HSE gives the PdCoGe2Si2 (11-20) surface (space group R3m, #160) (film thickness 4.0 Å) (remark: doubtful: it includes the strain energy of another functional's geometry) a surface energy of 1.1 J m-2. HSE predicts that Co substituting for Cu (site 1 of 2) in YBCO-124 (Ba2YCu4O8) (25% Co) (remark: doubtful: the cells may be in different spin or electronic states, so their differences needn't come from the stated change) has an electronic density of states near the Fermi level (within about 0.4 eV) of 0.066 states/eV per atom. r²SCAN+rVV10 gives Al4In4Se3S5 (space group Pm, #6) an average volume per atom of 25 Å^3/atom. BEEF-vdW predicts that a neutral Al vacancy in BaSrAl4O8 (space group P-31m) (42-atom cell) has a total magnetic moment per cell of 3 Bohr magnetons and a maximum site-projected spin moment of 0.613 Bohr magnetons. HSE12s gives the SnGaZr4C2 (11-20) surface (space group P-6m2, #187) (film thickness 5.0 Å) a theoretical band-gap energy of 0.0 eV. r²SCAN gives BiSnIn2Au2 (space group Cm, #8) a bulk modulus K of 54 GPa. PBEsol+DMFT predicts that a Sc-on-Sr substitution (site 2 of 3) in FeMn2Sr3O9 (space group P3m1, #156) (1 out of 9) has a long-time d-shell moment in the paramagnet (maximum over sites) of 3.912 Bohr magnetons and a max. instantaneous d moment of 4.041 Bohr magnetons. HSE gives a Ni-on-Zn substitution (next to 4 Au and 4 Rh) in Zn4AuRh3 (space group Pmmm, #47) (1 out of 16) a substitutional energy of 1.5 eV. MACE-MPA-0 (machine-learned potential) gives a W-on-Pa substitution in PaP2 (space group P4/nmm, #129) (1 out of 8) a substitutional energy of 4.0 eV. rev-vdW-DF2 gives α-HGaO2 (space group Pnma) a theoretical min. direct gap of 3.695 eV. In experiments on HGaO2 (α, Pnma), the optical gap is 5.27 eV (direct allowed transition, sol-gel dip-coated film on quartz, UV-VIS absorption). HSE12s predicts that Cu2Sc2Si3 (space group P2_1/m, #11) has an electronic density of states near the Fermi level (within about 0.4 eV) of 0.219 states/eV per atom. rSCAN gives ordered Hf0.75Zr0.25Si2 (space group Cm, #8) (remark: doubtful: it includes the strain energy of another functional's geometry) a ΔE_mix vs. Cmcm HfSi2 and Cmcm ZrSi2 of -0.030 meV per atom. GGA-PBEsol predicts that a Rh-on-Hf substitution in AlB2-type HfB2 (1 out of 8) has a substitutional energy of 4.3 eV. r²SCAN predicts that a Ga-on-Co substitution in AlFeCo2 (space group Fm-3m, #225) (1 out of 16) has a unit-cell parameter a of 5.692 Å, an average distance from the dopant site to its 8 nearest neighbors of 2.531 Å and a relative change in mean atomic volume of 1.780 %. r²SCAN+rVV10 predicts that neutral Nb on the W site in NbW2TiSe8 (space group P-6m2, #187) (36-atom host supercell) has an electronic density of states near the Fermi level (within about 0.4 eV) of 0.420 states/eV per atom. HSE predicts that a Co-on-Ni substitution in Al4NiPtRu2 (space group P4/mmm, #123) (1 out of 4) has an electronic density of states near the Fermi level (within about 0.4 eV) of 0.188 states/eV per atom, a spin polarization near EF of 5.36 %, a total magnetic moment per cell of 0.891 Bohr magnetons and a maximum site-projected spin moment of 1.480 Bohr magnetons. SOGGA predicts that a Se-on-As substitution in ordered ScAs0.25Sb0.75 (space group Cmmm, #65) (1 out of 4) has an electronic density of states near the Fermi level (within about 0.4 eV) of 0.238 states/eV per atom. vdW-DF gives W2NbS3Se3 (space group Cm, #8) an electronic density of states near the Fermi level (within about 0.4 eV) of 0.337 states/eV per atom. HSE gives the PtGeS (010) surface (space group Pca2_1, #29) (film thickness 11.8 Å) an ionization potential of 5.7 eV. r²SCAN gives the VMnRbBr6 (11-20) surface (space group P312, #149) (film thickness 6.7 Å) an ionization potential of 6.4 eV. DFT-LDA predicts that a neutral H interstitial in Ca4ZnSn2 (space group R-3m) (28-atom cell) has a theoretical electronic gap between occupied and empty levels of 0.000 eV. HSE gives TiRb3Cl6 (space group R-3, #148) a theoretical band-gap energy of 2.8 eV. rVV10 gives an I-on-Te substitution (6-fold site) in delta-Sb2Te (1 out of 12) an electronic density of states near the Fermi level (within about 0.4 eV) of 0.357 states/eV per atom. HSE gives the (010) surface of Cd5SSeTe3 (space group Cm) (8.9 Å film) a theoretical band-gap energy of 2.3 eV.